First-principles data

Interstitial H in cubic Sc2O3 [Ia-3] (charge +1, atom: Sc with 6 O at 2.06 to 2.20 Å and 1 H at 2.15 Å, 2.1 Å from the defect) was studied in r2SCAN, where its ground-state Bader charge of Sc equals 2.05 e and its Δq_Bader(Sc) relative to the pristine bulk equals -0.02 e.
Sc on Zn's site at the coherent twin boundary on (111) in ZnTe [F-43m] (a rotation twin, charge +1) was studied in r2SCAN, where its Bader charge on Sc at the site closest to the fault plane equals 1.68 e, its nearest-neighbour distance of Sc at the site closest to the fault plane equals 2.784 Å, its Q_Bader(Sc), far from the fault equals 1.68 e and its Sc nearest-neighbour distance far from the fault plane equals 2.783 Å.
Sc_Zn at the (0001) I2 stacking fault in ZnO (zinc oxide) [P63mc] (charge +1) was studied in r2SCAN, where its Bader charge on Sc at the site closest to the fault plane equals 2.02 e, its nearest-neighbour distance of Sc at the site closest to the fault plane equals 1.988 Å, its Q_Bader(Sc), far from the fault equals 2.03 e and its Sc nearest-neighbour distance far from the fault plane equals 1.988 Å.
Within r2SCAN, Sc on Mo's site at the stacking fault on (110) in MoSi2 [I4/mmm] (with a shift of 1/4[1-11]) is found to have a Bader charge on Sc at the site closest to the fault plane of 1.29 e, a nearest-neighbour distance of Sc at the site closest to the fault plane of 2.577 Å, a Q_Bader(Sc), far from the fault of 1.31 e, a Sc nearest-neighbour distance far from the fault plane of 2.618 Å and a relaxation volume at a bulk-like site far from the fault plane of 6.8 Å3.
Ag-site Sc at the (111) ISF in Ag (silver) [Fm-3m] was studied in r2SCAN (VASP), where its Bader charge on Sc at the site closest to the fault plane equals 1.6 e, its distance from Sc on the site closest to the fault plane to its nearest Ag neighbor equals 2.921 Å, its off-center displacement of Sc at the site closest to the fault plane equals 0.00 Å, its Q_Bader(Sc), far from the fault equals 1.6 e, its shortest nearest-neighbour distance d(Sc–Ag) at a site remote from the fault equals 2.919 Å and its off-center displacement of Sc far from the fault equals 0.00 Å.
one Sc atom on defect-free freestanding single-layer 1T-PtSe2 (where it lands) was studied in r2SCAN+rVV10, where its net Bader charge of Sc equals 1.68 e, its Hirshfeld moment on Sc equals 0.03 μ_B, its total spin moment of the cell equals 1 μ_B, its shortest Sc–Se interatomic distance equals 2.53 Å and its shortest Sc–Pt interatomic distance equals 2.62 Å.
one Sc atom on free-standing graphene with a four-atom hole (one C and its three neighbours) (where it lands) was studied in r2SCAN+rVV10, where its net Bader charge of Sc equals 1.43 e, its Hirshfeld moment on Sc equals 0.90 μ_B, its total spin moment of the cell equals 1 μ_B and its shortest Sc–C interatomic distance equals 2.44 Å.
Sc on Cu's site at the top of the slip by 1/2[1-10] on (110) in Cu [Fm-3m] was studied in r2SCAN, where its Bader charge on Sc at the site closest to the fault plane equals 1.55 e, its nearest-neighbour distance of Sc at the site closest to the fault plane equals 2.459 Å, its Q_Bader(Sc), far from the fault equals 1.51 e, its Sc nearest-neighbour distance far from the fault plane equals 2.604 Å and its relaxation volume at a bulk-like site far from the fault plane equals 9.2 Å3.
Decohesion at a (111) layer of scandium atoms substituting for aluminum in Al (aluminum) [Fm-3m] (3.63 Sc per nm² or 1 per 4 primitive cells of the plane, neutral cell, cut between atomic planes 2.30 Å apart, with Sc on the relaxed surface after cleaving) was studied in r2SCAN, where its Sc Bader charge equals 1.28 e, its d_min(Sc-Al) equals 2.821 Å and its signed perpendicular distance Δz of Sc above the outermost atom of the host equals 0.06 Å.
Within r2SCAN+rVV10, single Sc atom on freestanding pristine monolayer 1H-WS2 (where it lands) is found to have a net Bader charge of Sc of 1.03 e, a Hirshfeld moment on Sc of 1.55 μ_B, a total spin moment of the cell of 3 μ_B, a shortest Sc–S interatomic distance of 2.54 Å and a shortest Sc–W interatomic distance of 3.33 Å.
Within r2SCAN+rVV10, isolated Sc atom on defective free-standing ML 1T-ZrS2 (one V_S, upper S sublayer) (where it lands from above) is found to have a net Bader charge of Sc of 1.21 e, a Hirshfeld moment on Sc of 0.40 μ_B, a total spin moment of the cell of 1 μ_B, a shortest Sc–S interatomic distance of 2.42 Å and a shortest Sc–Zr interatomic distance of 3.19 Å.
Sc_Ta at the (112) CTB in Ta (tantalum) [Im-3m] (after sliding sideways from the ideal structure) was studied in r2SCAN, where its Bader charge on Sc at the site closest to the fault plane equals 1.35 e, its nearest-neighbour distance of Sc at the site closest to the fault plane equals 2.879 Å, its Q_Bader(Sc), far from the fault equals 1.35 e, its Sc nearest-neighbour distance far from the fault plane equals 2.928 Å and its relaxation volume at a bulk-like site far from the fault plane equals 3.6 Å3.
an extra Sc atom in amorphous SiO2 (charge +1, mean over cells) was studied in r2SCAN (remark: a learned potential made the glass), where its QTAIM charge of Sc at the start of migration equals 2.06 e, its total magnetization at the starting point of the migration path equals 0 μ_B, its distance from Sc to its nearest atom at the start of migration equals 1.88 Å and its strain energy of the glass in the initial state of migration equals 8.88 eV.
Within r2SCAN, Sc on Ga's site at the I2 stacking fault on (0001) in GaN [P63mc] (charge 0) is found to have a Bader charge on Sc at the site closest to the fault plane of 1.89 e, a nearest-neighbour distance of Sc at the site closest to the fault plane of 2.054 Å, a Q_Bader(Sc), far from the fault of 1.90 e, a Sc nearest-neighbour distance far from the fault plane of 2.055 Å and a relaxation volume at a bulk-like site far from the fault plane of 5.7 Å3.
Within rev-vdW-DF2, isolated Sc atom on defective free-standing ML 1H-NbS2 (one V_S, upper S sublayer) (where it lands from above) is found to have a net Bader charge of Sc of 1.57 e, a Hirshfeld moment on Sc of 0.00 μ_B, a total spin moment of the cell of 0 μ_B, a shortest Sc–S interatomic distance of 2.33 Å and a shortest Sc–Nb interatomic distance of 3.27 Å.
Within r2SCAN+rVV10, an isolated Sc atom on suspended single-layer h-BN containing a hexavacancy whose 6 edge atoms are each passivated by one H (where it lands) is found to have a net Bader charge of Sc of 0.81 e, a Hirshfeld moment on Sc of 0.97 μ_B, a total spin moment of the cell of 1 μ_B, a shortest Sc–H interatomic distance of 2.06 Å, a shortest Sc–N interatomic distance of 2.29 Å and a shortest Sc–B interatomic distance of 2.38 Å.
Within r2SCAN, Sc_B at the (111) CTB in BN (boron nitride) [F-43m] (a rotation twin, charge 0) is found to have a Bader charge on Sc at the site closest to the fault plane of 1.78 e, a nearest-neighbour distance of Sc at the site closest to the fault plane of 1.876 Å, a Q_Bader(Sc), far from the fault of 1.78 e, a Sc nearest-neighbour distance far from the fault plane of 1.879 Å and a relaxation volume at a bulk-like site far from the fault plane of 13.6 Å3.
Scandium on an aluminum site at an antiphase domain boundary lying on (110) in RuAl (ruthenium aluminide) [Pm-3m] (with a shift of 1/2[1-11], after sliding sideways from the ideal structure) was studied in r2SCAN, where its Bader charge on Sc at the site closest to the fault plane equals 1.47 e, its nearest-neighbour distance of Sc at the site closest to the fault plane equals 2.608 Å, its Q_Bader(Sc), far from the fault equals 1.51 e, its Sc nearest-neighbour distance far from the fault plane equals 2.653 Å and its relaxation volume at a bulk-like site far from the fault plane equals 6.2 Å3.
Decohesion at a (0001) layer of scandium atoms substituting for cobalt in Co (cobalt) [P63/mmc] (4.78 Sc per nm² or 1 per 4 primitive cells of the plane, neutral cell, cut between atomic planes 1.98 Å apart, with Sc on the relaxed surface after cleaving) was studied in PBEsol, where its Sc Bader charge equals 1.30 e, its d_min(Sc-Co) equals 2.585 Å, its signed perpendicular distance Δz of Sc above the outermost atom of the host equals 0.80 Å and its atomic magnetic moment of scandium equals 0.24 μ_B.
Within r2SCAN (VASP), Ga-site Sc at the (111) ISF in GaAs (gallium arsenide) [F-43m] (charge 0) is found to have a Bader charge on Sc at the site closest to the fault plane of 1.6 e, a distance from Sc on the site closest to the fault plane to its nearest As neighbor of 2.598 Å, an off-center displacement of Sc at the site closest to the fault plane of 0.04 Å, a Q_Bader(Sc), far from the fault of 1.6 e, a shortest nearest-neighbour distance d(Sc–As) at a site remote from the fault of 2.593 Å and an off-center displacement of Sc far from the fault of 0.01 Å.
Sc/1H-TaS2 free-standing monolayer with one S2 double vacancy, both S atoms of a column removed (one Sc atom) (where it lands) was studied in rev-vdW-DF2, where its net Bader charge of Sc equals 1.37 e, its Hirshfeld moment on Sc equals 0.02 μ_B, its total spin moment of the cell equals 0.61 μ_B, its shortest Sc–S interatomic distance equals 2.41 Å and its shortest Sc–Ta interatomic distance equals 2.89 Å.